Simulation summary

According to r2SCAN, Sn4SeTe7 [P3m1] has a density of states within about 0.4 eV of the Fermi level of 0.501 states/eV per atom.

At the LDA level, Ti<sub>3</sub>Mo<sub>3</sub>C<sub>2</sub>N<sub>4</sub> [P3m1] shows a density of states within about 0.4 eV of the Fermi level of 0.416 states/eV per atom.

At the PBE level, HfWO<sub>4</sub> [Pc] (+0.5% biaxial strain in the (001) plane) shows a density of states within about 0.4 eV of the Fermi level of 0.365 states/eV per atom, an energy relative to the unstrained cell of 0.474 meV/atom and a mean in-plane stress, positive in tension of 1.552 GPa.

According to PBEsol, Zr<sub>4</sub>O<sub>7</sub>Te [Pmm2] (+2.4% uniaxial strain along [010]) has a density of states within about 0.4 eV of the Fermi level of 0.069 states/eV per atom, an energy relative to the unstrained cell of 4.110 meV/atom and a uniaxial stress, positive in tension of 3.123 GPa.

At the PBEsol level, HfVTi<sub>2</sub>O<sub>8</sub> [Cmm2] (remark: doubtful: the average over energy may be far from the value at the Fermi level itself, and can even change the other way) shows a density of states within about 0.4 eV of the Fermi level of 0.282 states/eV per atom.

According to PBE, Ta2NbCN2 [Imm2] (+1% biaxial strain in the (001) plane) has a density of states within about 0.4 eV of the Fermi level of 0.242 states/eV per atom, an energy relative to the unstrained cell of 4.061 meV/atom and a mean in-plane stress, positive in tension of 5.517 GPa.

According to r2SCAN, Sb<sub>3</sub>B<sub>5</sub>As<sub>8</sub> [Pm] (remark: doubtful: the average over energy may be far from the value at the Fermi level itself, and can even change the other way) has a density of states within about 0.4 eV of the Fermi level of 0.172 states/eV per atom.

According to r²SCAN+rVV10, PtPd2Ni5Si8 [Pm] has a density of states within about 0.4 eV of the Fermi level of 0.257 states/eV per atom.

According to PBE, Ru<sub>5</sub>GeSi<sub>2</sub> [P2/m] (remark: doubtful: the average over energy may be far from the value at the Fermi level itself, and can even change the other way) has a density of states within about 0.4 eV of the Fermi level of 0.780 states/eV per atom.

At the r²SCAN+rVV10 level, TaNbC2 [P-6] (+3% biaxial strain in the (0001) plane) shows a density of states within about 0.4 eV of the Fermi level of 0.502 states/eV per atom.

At the PBEsol level, Sc4Mn7Al [P-3m1] shows a density of states within about 0.4 eV of the Fermi level of 1.118 states/eV per atom.

At the PBE+D3(BJ) level, Sn2SSe2Te [P-3m1] (on the lattice of Mo2SSe2Te) shows a density of states within about 0.4 eV of the Fermi level of 0.517 states/eV per atom.

At the PBEsol level, Ti<sub>4</sub>Ni<sub>4</sub>GeSi<sub>3</sub> [Pm] (at 12 GPa) shows a density of states within about 0.4 eV of the Fermi level of 0.484 states/eV per atom.

According to PBE+D4, CdTe<sub>5</sub> [Pmna] has a density of states within about 0.4 eV of the Fermi level of 0.462 states/eV per atom.

At the PBE level, PtPb<sub>4</sub> [Ccce] (on the lattice of PtSn4) (remark: doubtful) shows a density of states within about 0.4 eV of the Fermi level of 0.388 states/eV per atom.

According to MS2, Ga<sub>4</sub>B<sub>2</sub>N<sub>3</sub>As<sub>3</sub> [Cm] has a density of states within about 0.4 eV of the Fermi level of 0.202 states/eV per atom.